Simulation summary

Experimentally, C (Fd-3m) has a bulk modulus of 442 GPa (diamond). With DFT-PBEsol, we obtain for C (Fd-3m) a bulk elastic modulus of 451 GPa.
When SiO2 (P42/mnm) is measured, the density is 4.3 g/cm³ (stishovite) and a = 4.18, c = 2.67 Å (stishovite, 298 K). Calculations on stishovite (SiO₂) with DFT-PBEsol yield a density ρ of 4.230 g/cm³, an average nearest-neighbor distance ⟨dNN⟩ of 1.766 Å, a unit-cell edge length a of 4.196 Å, a cell length c of 2.679 Å and a mean Si-site bond distance (CN = 6) of 1.783 Å.
Calculations on LaTi₃Si₄ (Pm) (-2.4% isotropic strain within the (010) plane) with DFT-r2SCAN yield a DOS near EF (about ±0.2 eV) of 0.557 states/eV per atom, a strain-induced change in total energy of 13.22 meV/atom and an average in-plane stress (tensile positive) of -4.847 GPa.
With DFT (LDA), we obtain for PbMnI₄ (R-3m) (at the lattice parameters of PbCdI₄) a calculated energy gap of 1.37 eV.
Calculations on IrNi₃Si₈ (R-3m) (+2.4% isotropic strain within the (0001) plane) with DFT-r2SCAN yield a DOS near EF (about ±0.4 eV) of 0.243 states/eV per atom, a strain-induced change in total energy of 15.23 meV/atom and an average in-plane stress (tensile positive) of 7.407 GPa.
With GW (G₀W₀@PBE), we obtain for Hf₂SnGeO₈ (Cm) a calculated energy gap of 4.35 eV.
Calculations on MoCoGe (P-62m) with DFT-PBE yield a DOS near EF (about ±0.2 eV) of 0.868 states/eV per atom, a spin polarization near EF of -18.70 % and a maximum site-projected spin moment of 0.898 μB.
Calculations on Be₁₂Zr (I4/mmm) with DFT-PBE yield a ΔHf of -0.16 eV per atom.
With GFN1-xTB (tight binding), we obtain for PdNi₃Si₄ (Pm) (-1% isotropic strain within the (100) plane) (remark: doubtful: it relaxed to a cell whose proportions differ from the given one's by over 8%) a strain-induced change in total energy of 0.956 meV/atom and an average in-plane stress (tensile positive) of -1.052 GPa.
With DFT-r2SCAN, we obtain for Ti3VO8 (C2/m) a magnetic moment per atom of 0.08 μ_B/atom.
With PBE+D3(BJ), we obtain for In₄Se₃S (P3m1) (remark: without LO-TO splitting) a highest phonon wavenumber at q = 0 (without LO–TO splitting) of 260 1/cm.
With vdW-DF-cx, we obtain for Ca₂PH (P3m1) a lowest ω_opt(Γ) (< 0 if imaginary) of 156.6 1/cm.
With MACE-MPA-0 (machine-learned potential), we obtain for MgMn₅Ir₂ (Amm2) a bulk elastic modulus of 90 GPa.
With vdW-DF2, we obtain for niccolite (NiAs) a DOS near EF (about ±0.2 eV) of 0.670 states/eV per atom and a ⟨vF⟩ of 5.022 10⁵ m/s.
With MACE-MPA-0 (machine-learned potential), we obtain for a sheet of Ge2BiSb3Te8 (+0.75% biaxial strain in its plane) a strain-induced change in total energy of 0.680 meV/atom and a mean normal membrane stress (tension positive) of 0.627 N/m.
Calculations on orthorhombic La₂Ti₂O₇ (Cmc2₁) (+2.4% [010]/[100] shear strain) with DFT-r2SCAN yield an average electron effective mass of 1.57 m_e.